DFT results

GeSnC2 (R3m), +1.6% uniaxial strain along [0001]
functional: PBE
DOS within ~0.2 eV of E$_{F}$: 0.090 states/eV per atom
E$_{strained}$ − E$_{unstrained}$: 3.287 meV/atom
stress along the uniaxial loading direction (positive for tension): 4.288 GPa

rhombohedral GaPbAg$_{4}$La$_{2}$ (R-3m)
functional: AM05
DOS within ~0.2 eV of E$_{F}$: 0.271 states/eV per atom